Calculated properties

Q: What does r2SCAN ΔSCF on HSE06 geometries give for an O atom (bonded to 3 Al at 1.79 to 1.82 Å; 2.6 Å from the defect's centre; 5.3 Å into the amorphous Al2O3 from the other interface) at an O vacancy with added N (charge 0; spin moment 1 μB; 5.2 Å into the amorphous Al2O3 from the interface) in a stack of amorphous Al<sub>2</sub>O<sub>3</sub> on an amorphous InGa<sub>3</sub>Zn<sub>2</sub>O<sub>8</sub> substrate (remark: atoms' shifts narrowly missed their lab check; one small model of the interface; the mean of any spin-split line; includes a wider rearrangement of the stack)?
A: The O 1s core-level shift relative to the same atom in the defect-free structure is -0.12 eV.

Q: What does r2SCAN-D4//ωB97X-D3(BJ) give for the exit-channel complex of the gas-phase W(CH<sub>3</sub>)<sub>6</sub> + AlH<sub>3</sub> → WH(CH<sub>3</sub>)<sub>5</sub> + AlH<sub>2</sub>(CH<sub>3</sub>) ligand exchange (S = 0) (remark: not checked against measurements)?
A: The relative enthalpy at 298 K (vs. separated reactants) is -178.5 kJ mol⁻¹.

Task: estimate the PBEsol ΔSCF on r2SCAN+rVV10 geometries result for a C atom (bonded to 3 H and Al, and to W of the surface) of intact adsorbed AlMe2Cl on adsorbate-free W(110) (θ = 0.88 nm⁻²) (remark: not checked against measurements; at best metastable, as a reacted form is lower).
Answer: ΔBE(C 1s) vs. C bonded to 3 H and Al in AlMe2Cl(g) (adsorbate-free surface work function added) -1.63 eV

Q: What does rev-vdW-DF2 give for CH<sub>3</sub>Br* → CH<sub>3</sub>* + Br* on Si-terminated ZrSi<sub>2</sub>(021) (c < a < b) (remark: this method missed its lab check)?
A: The E<sub>TS</sub> − E<sub>IS</sub>, with the adsorbed reactant as initial state is 0.68 eV and the energy of the activated complex relative to the reactant in the gas phase is 0.09 eV.